Crystal	Symmetry	Case	Method	Result
KLiCuPO4	P21212	-	HSE06	net magnetic moment μ 0.0 μB/atom
Sr2PtO3	Ama2	-	r²SCAN+rVV10	theoretical density 7.26 g/cc; ΔE vs. competing phases 177 meV per atom; atomization energy per atom 5.26 eV per atom
Ac₂Sn₂O₇	Fd-3m	-	r2SCAN	computed band gap 3.1 eV
Ba₃ZnO₄	Cmm2	(010)-oriented surface	r2SCAN	specific surface energy 0.5 J/m2
RaAc11Sb4Te8	P4/mmm	-	r²SCAN+rVV10	theoretical density 7.64 g/cc; ΔE vs. competing phases 19 meV per atom; atomization energy per atom 4.85 eV per atom; N(EF) 0.41 per eV per atom
HfZrO₄	P2₁	(102)-oriented surface	the study of adsorption in HSE06+D4 (starting from r²SCAN's structures)	HSE06-D4 Ead of F 0.82 eV
NiCuSb₂	P-3m1	(01-12)-oriented surface, without spin polarization	r2SCAN	workfunction 4.6 eV
CoTe	P-3m1	-	r2SCAN	volume per atom 25 Å³/atom
KNaLiTlF6	P21	-	r2SCAN	modulus of rigidity (G) 16 GPa; Young's modulus E 42 GPa
Ru₂ZrAl	Fm-3m	-	r2SCAN	weighted surface energy of the Wulff shape 2.30 J/m2; particle flatness (Wulff model) 1; equilibrium crystal shape (ECS) elongation 1; sphericity of the Wulff shape 0.96; formation energy at a particle size of 5 nm -0.464 eV per atom
Ti₉O₂N₄	P-3c1	-	r2SCAN	modulus of rigidity (G) 139 GPa; Young's modulus E 347 GPa
LiMg₂GaTe₄	I-42m	-	derived from HSE06, and from the study of doping limits (r²SCAN+rVV10, against HSE06's band edges)	energy difference between the n-type and p-type doping limits 0.94 eV